Calculated properties

At the LDA level, W2MoPtTe8 in Pm (remark: doubtful: it includes the strain energy of another functional's geometry) shows a ΔE_mix vs. P21/m WMoTe4 and P21/m WPtTe4 of 37.08 meV atom⁻¹.